Calculated properties

When Hf5Pb in Cmmm is calculated with HSE06 hybrid DFT, the energy of formation is -0.05 eV/atom.

When FeIrPtGa in F-43m is calculated with DFT (PBEsol), the energy of formation is -0.21 eV/atom.

When Pb5Si4C3 in Pm is calculated with HSE06 hybrid DFT (remark: doubtful: it includes the strain energy of another functional's geometry), the energy of formation is 0.75 eV/atom.

We ran SG4 on CdHg3Zn3Te7 in R3m and found that its energy of formation is -0.23 eV/atom.